With CHGNet 0.3.0+D3(BJ) (machine-learned potential), we obtain for W3MoS2Se6 [#156] (-1.6% biaxial strain in the (0001) plane) a volume of 19 Å³/atom.